First-principles data

Within DFT-LDA, an Al_Ag^{0} center in intermetallic IrAgCu2Al4 (space group P3m1) (32-atom supercell) is found to have a density of electronic states g(E) within roughly 0.4 eV on either side of the Fermi level of 0.245 states/eV per atom.
A v_Mo^{0} center (site 1 of 3) in Ta3Mo3C4 (tantalum molybdenum carbide) (space group P4mm) (40-atom supercell) was studied in r2SCAN+SOC, where its density of electronic states g(E) within roughly 0.4 eV on either side of the Fermi level equals 0.478 states/eV per atom.
A Zr_Ti center in Ti2MoSb (titanium molybdenum antimonide) (space group P4/mmm) (on 1 of 16 sublattice sites) was studied in HSE06 hybrid DFT, where its density of electronic states g(E) within roughly 0.4 eV on either side of the Fermi level equals 0.503 states/eV per atom.
A Sc_Ge center in CuAl2-type FeGe2 (on 1 of 16 sublattice sites) was studied in r2SCAN+rVV10, where its density of electronic states g(E) within roughly 0.4 eV on either side of the Fermi level equals 0.422 states/eV per atom, its spin polarization ratio near the Fermi energy equals -10.09 %, its total spin moment ms of the cell equals 12.89 μ_B and its largest local spin magnetic moment μ_spin equals 2.093 μ_B.
A neutral Al-on-Ir antisite in Zr3Ir2RhAl3 (space group P31m) (27-atom cell) was studied in DFT (PBEsol), where its density of electronic states g(E) within roughly 0.4 eV on either side of the Fermi level equals 0.531 states/eV per atom.
Within DFT (PBEsol), a Rh_Al^{0} center in Al2Cu2PtRhTi2 (space group P-4m2) (32-atom supercell) is found to have a density of electronic states g(E) within roughly 0.4 eV on either side of the Fermi level of 0.630 states/eV per atom.
Pt substituting for Au in A15 Ta3Au (space group Pm-3n) (1 in 8) was studied in SG4, where its density of electronic states g(E) within roughly 0.4 eV on either side of the Fermi level equals 1.090 states/eV per atom.
Within r2SCAN meta-GGA, a Te_S^{0} center (site 3 of 3) in ReMo3S6Te2 (space group Pmm2) (24-atom supercell) is found to have a density of electronic states g(E) within roughly 0.4 eV on either side of the Fermi level of 0.224 states/eV per atom.
Within HSE06 hybrid DFT, intermetallic V6CrOsRu4 (space group Immm) is found to have a density of electronic states g(E) within roughly 0.4 eV on either side of the Fermi level of 0.807 states/eV per atom and an E_mix (ref. V6CrRu5 and V6CrOs5, both Immm) of -3.394 meV atom⁻¹.
Within DFT (PBEsol), O substituting for P in BaPdCu5P2 (space group P4/mmm) (1 in 8) is found to have a density of electronic states g(E) within roughly 0.4 eV on either side of the Fermi level of 0.402 states/eV per atom.
A Hf_Sr center (14-fold site) in intermetallic Sr3Pd (space group Cmcm) (on 1 of 18 sublattice sites) was studied in DFT (PBEsol), where its density of electronic states g(E) within roughly 0.4 eV on either side of the Fermi level equals 0.849 states/eV per atom.
Within r2SCAN meta-GGA, Ba3Pt4Zn7 (space group P-1) is found to have a density of electronic states g(E) within roughly 0.4 eV on either side of the Fermi level of 0.401 states/eV per atom.